First-principles data

Compound & Space group & Case & Functional & Remark & Result \\
\hline
hydroxylated α-Al₂O₃(0001) with 15.3 bridging OH/nm² & - & reaction O-AlMe2* + H2O2 → O-AlMe(OMe)* + H2O (oxidant's insertion; following O-H* + AlMe3 → O-AlMe2* + CH4; the grafted Al is bonded to one O and one OH of the surface), 1.37 nm² supercell & r²SCAN+rVV10 & not checked against measurements & energy barrier measured from the adsorbed state 0.35 eV; saddle-point energy relative to the separated reactants -0.50 eV; reverse reaction barrier relative to the adsorbed product state 4.29 eV; ΔE‡_overall, largest rise from any state to a subsequent one, desorption step included 0.76 eV \\
CH₂CHCCH* on NiSi(010) (Ni/Si termination, cell with b < a < c) & - & - & rev-vdW-DF2 & this method missed its lab check on binding energies & harmonic Gibbs free energy of adsorption at 10 Pa and 200 °C -1.94 eV; harmonic Gibbs free energy of adsorption at 10 Pa and 300 °C -1.63 eV; harmonic Gibbs free energy of adsorption at 10 Pa and 400 °C -1.32 eV \\
one Ni atom on free-standing monolayer h-BN with a single B vacancy, at 6% biaxial tension & - & where it lands & r²SCAN+rVV10 & this method missed its lab check & out-of-plane distance from the centre plane of the sheet 0.45 Å \\
Ni & Fm3̄m, cubic & Fᵢ defect, FM state, most stable position, F 4-fold coordinated to Ni, F chemical potential from F₂(g) & r²SCAN on rescaled RPBE geometries & not checked against measurements; this functional tends to overestimate metals' moments & solution energy without ZPE correction 1.10 eV; heat of solution with the ZPE correction calculated in RPBE 1.15 eV \\
gaseous SiF3(NH3)⁺ & - & singlet, cation of: amminetrifluorosilicon & ωB97X-D3(BJ) & - & Hirshfeld charge on Si 0.78 e; q_Hirshfeld per F atom -0.13 e; Hirshfeld partial charge of the ammonia ligand 0.60 e \\
reaction of H₃PO₄ with InCl₂(H₂O)–AsH₂ (model compound for InAs) that cleaves the In–As linkage in aqueous solution & - & 3 added explicit waters, c(etchant) = 1 mol/L, via initial addition of the new group to the metal & r²SCAN-D4/SMD//B3LYP-D4 & this method missed its lab check; the change with temperature is unreliable; the metal has fewer neighbors than in many solids, so may react far more easily than its film; the metal may hold too few waters; ωB97M-V's barriers on metals are below measured ones & per-bond log10 TST rate (rate in s⁻¹) for 1 M etchant at T = 80 °C 4.1; per-bond log10 TST rate (rate in s⁻¹) for 1 M etchant at T = 160 °C 3.7 \\
LiIrB & Fddd, orthorhombic & structure optimized with r2SCAN, axes chosen so that c > b > a & r2SCAN meta-GGA & - & resistivity–mean free path product for transport along a, constant-λ approximation 56.5 ×10⁻¹⁶ Ω m²; resistivity–mean free path product for transport along b, constant-λ approximation 41.7 ×10⁻¹⁶ Ω m²; ρ₀λ product along c (constant mean free path approximation) 80.6 ×10⁻¹⁶ Ω m²; resistivity-mean free path product ρλ in the constant-λ approximation (from the orientationally averaged conductivity) 55.5 ×10⁻¹⁶ Ω m² \\
gas-phase dissociation Ni(OMe) → Ni + OCH3 & - & - & CCSD(T)//ωB97X-D3(BJ) & not checked against measurements; spin-contaminated & bond dissociation energy at 0 K 2.88 eV \\
bond scission of adsorbed AlH(CH₃)Cl that gives AlHCl* and CH₃* on the Al-terminated (110) surface of Al₃Ti & - & - & harmonic transition-state theory on RPBE//rev-vdW-DF2 & the saddle is mainly another motion than the bond's breaking & log₁₀ of the forward rate constant kf (s⁻¹) at 200 °C 6.7; log₁₀ of the forward rate constant kf (s⁻¹) at 300 °C 7.8; log₁₀ of the forward rate constant kf (s⁻¹) at 400 °C 8.6; log10 kb (s⁻¹ per site, unit coverages) at 300 °C 10.0; log10 of the reactive uptake coefficient per gas-surface collision at T = 300 °C -0.4 \\
CaF2 & Fm-3m & fluorite-type structure, in shear on (111) along [11-2], other stresses relaxed & DFT (PBEsol) & - & true (Cauchy) shear stress when sheared by 1.4% 0.65 GPa; true (Cauchy) shear stress when sheared by 3.5% 1.64 GPa; true (Cauchy) shear stress when sheared by 7% 3.27 GPa; true (Cauchy) shear stress when sheared by 10.5% 4.87 GPa; true (Cauchy) shear stress when sheared by 14% 6.35 GPa \\
InAs (F-43m) with Ga on 6.25% of the In sites (1.1×10²¹ cm⁻³) & - & periodic array of neutral dopants, at the undoped r2SCAN+rVV10 lattice, no spin-orbit coupling & r2SCAN meta-GGA & not checked against measurements & number of free charge carriers in the host bands per impurity atom 0.00 \\
low-density amorphous structure of InGaZnO₄ at 4.75 grams per cubic centimetre & - & O atom (bonded to 1 In and 2 Ga; 3.35 Å from the defect) at an O vacancy (charge 0; the missing O was bonded to 2 In, 1 Ga and 1 Zn; nearest metals Zn at 1.8 Å, Ga at 1.9 Å, In at 2.6 Å, In at 2.6 Å and Ga at 3.3 Å) & r2SCAN meta-GGA & such values missed their lab check; a learned potential made the glass & ¹⁷O NMR quadrupolar coupling parameter C_Q 3.27 MHz; electric-field-gradient (EFG) asymmetry η 0.52 \\
Mo & Im3̄m, cubic & Al_Mo–Al_Mo defect pair, 108-site supercell, 2.76 Å apart, on lattice sites 2.73 Å apart, sharing no host neighbours & r2SCAN meta-GGA & - & change in total relaxation volume on association of the two defects 0.3 Å^3; maximum host-atom displacement 0.04 Å; net Bader charge of aluminum 0.99 e; minimum Al-Mo distance 2.75 Å; off-center displacement of Al 0.01 Å \\
β-Si₃N₄(0001) covered with NH₂ (6.0 nm⁻²) and NH (6.0 nm⁻²) & - & band of the bend of NH bonded to two Si (the lower in wavenumber of 2 such; 2 modes per cell) at the reacting site before the step N-H* + MoCl5 → N-MoCl4* + HCl, 1.5 nm² surface cell & DFT (PBEsol) & not checked against measurements; rough, from few k-points & IR intensity per cell summed over both in-plane directions 240 km/mol \\
Ge & Fd3̄m, cubic & primary knock-on germanium atom, 4-fold coordinated by Ge, 144 atoms in the cell, 0 K, knock-on direction ≈3° from [1̄1̄1̄] and 69° from an outward bond vector, Ge atom 4.2 Å ahead and 2.1 Å off that line, one run with recoil energy 9.95 eV & HSE06 on r²SCAN geometries & not checked against measurements & stored energy of the relaxed damage 6.20 eV \\
CH₃CH(CH₃)NC(CH₂)NCH(CH₃)CH₃ on the Si-terminated (111) surface of NiSi₂ & - & - & rev-vdW-DF2 & - & d(C_ads–Si_surf), shortest 1.91 Å; d(C_ads–Ni_surf), shortest 2.11 Å; d(N_ads–Si_surf), shortest 1.73 Å; max. C-C bond length (adsorbate) 1.55 Å; max. C-N bond length (adsorbate) 1.48 Å \\
CH₃C(CH₃)O* + O* -> CH₃C(CH₂)O* + OH* on Cu (111) & - & - & RPBE//rev-vdW-DF2 & a lower minimum lies just before the saddle & E_act vs. separately adsorbed reactants 0.44 eV \\
gas-phase dissociation AlMe2(AsH3) → AlMe(AsH3) + CH3 & - & - & PBE0-D3(BJ)//ωB97X-D3(BJ) & not checked against measurements & bond dissociation energy at 0 K 2.21 eV \\
OH-terminated amorphous SiO₂ (4.1 OH/nm²) & - & reaction O-H* + Si(nPr)Cl3 → O-SiCl3* + C3H8 (first ligand exchange), 1.45 nm² supercell & ωB97M-V//r²SCAN+rVV10 & not checked against measurements; one patch of a glass that a learned potential made & E_ads of the unreacted molecule (negative = bound) -0.87 eV; reaction energy from separated reactants to separated products -1.43 eV; energy of the adsorbed products relative to the separated reactants, before desorption -1.76 eV; ΔE_des of the gaseous product 0.33 eV \\
dissociation of C₃F₆ into CF₃CFCF and F in the gas phase & - & parent molecule: hexafluoropropene & PBE0-D3(BJ)//ωB97X-D3(BJ) & not checked against measurements & bond dissociation energy at 0 K 5.33 eV \\
two-atom system of uncharged Mg and Sn in free space & - & pair energy minus the sum of the isolated-atom energies, lowest state found & scalar-relativistic CCSD(T) & not checked against measurements & interaction energy at a separation of 1.2 Å 45.30 eV; interaction energy at a separation of 1.3 Å 31.08 eV; interaction energy at a separation of 1.4 Å 21.73 eV; interaction energy at a separation of 1.5 Å 15.38 eV; interaction energy at a separation of 1.6 Å 10.89 eV; interaction energy at a separation of 1.8 Å 5.216 eV \\
AlCl⁻ + AsH₃ channel of dissociative attachment to AlCl(AsH₃) in the gas phase & - & - & B2GP-PLYP-D3(BJ)//ωB97X-D3(BJ) & not checked against measurements & thermodynamic energy threshold E_thr at 0 K 0.02 eV \\
WI₃ on W(110) & - & - & detailed balance with unit sticking on r²SCAN+rVV10//rev-vdW-DF2 & the same calculation in rev-vdW-DF2 missed its lab check on binding energies; a bond is so stretched that an adsorbate may be little more than its pieces; some starts fell apart, so it may be short-lived & log10 k_des (s⁻¹) at 200 °C -62.5; log10 k_des (s⁻¹) at 300 °C -48.4; log10 k_des (s⁻¹) at 400 °C -38.5 \\
CH₂CO(ads) → CH₂C(ads) + O(ads) on the Rh(111) surface & - & - & harmonic transition-state theory on rev-vdW-DF2 & this method missed its lab check on barriers & log₁₀ of the forward rate constant kf (s⁻¹) at 200 °C -0.8; log₁₀ of the forward rate constant kf (s⁻¹) at 300 °C 1.6; log₁₀ of the forward rate constant kf (s⁻¹) at 400 °C 3.3; log10 kb (s⁻¹ per site, unit coverages) at 300 °C -0.8; log10 of the reactive uptake coefficient per gas-surface collision at T = 300 °C -1.1 \\
RuF dissociation step (RuF(a) → Ru(a) + F(a)) on Ru(0001) with an existing nitrogen adlayer of 5.9 atoms/nm² & - & supercell area of 1.02 nm² & optB88-vdW//rev-vdW-DF2 & the same calculation in rev-vdW-DF2 missed its lab check on clean surfaces' barriers; the layer rearranges into a higher form than its reference, and a lower one may exist & activation energy (Ea) relative to the adsorbed reactant state 0.99 eV; reverse activation barrier from the separately adsorbed products 0.29 eV; transition-state destabilization relative to the clean surface, both energies referenced to the gas (positive = less stable) 0.49 eV \\
wurtzite Al0.75Sc0.25N with Mg on 2.08% of the cation sites and Si on 2.08% of the cation sites & - & stress-free, one quasi-random Al34Sc12SiMgN48 cell, single domain & r2SCAN meta-GGA & the same calculation in r2SCAN+rVV10 missed its lab check & piezoelectric tensor component d33 13.1 pm/V; piezoelectric tensor component d31 -4.9 pm/V; piezoelectric tensor component d15 -2.6 pm/V; film piezoelectric modulus d33,f under substrate clamping, along c 8.27 pm/V \\
wurtzite GaN containing 16.7 at.% lutetium relative to total cations & - & fully relaxed, one Ga₄₀Lu₈N₄₈ SQS, uniform switching through the layered hexagonal (P6_3/mmc) structure & r²SCAN+rVV10 & not checked against measurements & energy barrier for polarization reversal 352.1 meV per formula unit; energy offset of the reversed-polarization state from the starting state, without dopant migration 1.5 meV per formula unit; spontaneous polarization Ps (half the switched charge along c) 123.2 μC/cm² \\
Ir on Hf's site in amorphous Hf41Si11N48 & - & mean over sites & r2SCAN meta-GGA & a learned potential made the glass & QB(Ir) -0.66 e; Bader atomic volume of Ir 21.9 Å^3; magnetic moment per Ir atom 0.0 μ_B; dNN of Ir 2.13 Å \\
a free-standing (111) film of 5 cation layers cut from cubic P-43m HfO2 & - & at +3% biaxial strain, bare, held to its symmetry & r²SCAN on r²SCAN+rVV10 geometries & not checked against measurements; keeps its phase only while its symmetry is held & surface formation energy (mean of both faces, relative to the equally strained crystal) 1.49 J m-2; formation energy from unstrained monoclinic (P21/c) bulk 654.6 meV per cation; vacuum level of the positively polarized surface relative to the negatively polarized surface 0.04 eV \\
second transition state in the aqueous cleavage of the In-O bond of [In(OH)3-OSi(OH)3]⁻ (a cluster model of a silicate of In) by HF2⁻ & - & 3 further explicit waters, etchant at 1 mol/L, a path on which the metal first binds the new group; at this point: In-F forms & B3LYP-D4/C-PCM & continuum solvation is poor at so high a charge & indium–oxygen separation along the bond to the leaving group 2.115 Å; magnitude of the imaginary wavenumber 72 1/cm; indium–fluorine separation along the forming bond 2.954 Å; forming bond–leaving group bond angle 75 ° \\
BaAg₂As₂ & I4/mmm, tetragonal & cell and coordinates from the r²SCAN meta-GGA & r²SCAN + SOC & - & Fermi velocity averaged over the Fermi surface 4.62 ×10⁵ m/s \\
near-interface Si vacancy at SiO₂ on Si(001) (model 3) & - & 4.8 Å inside the Si as measured from interface 2, site with 4 bonds to Si, EF = 0 (VBM of Si), relative to elemental Si & HSE06 hybrid DFT & one site in one model; a nearby site is lower; a lower state of another sort isn't counted; the defect moves or rebonds away from this site; the carrier is trapped on other atoms nearby; not converged with the cell's size; not checked against measurements & formation energy for a defect charge of -2 5.14 eV \\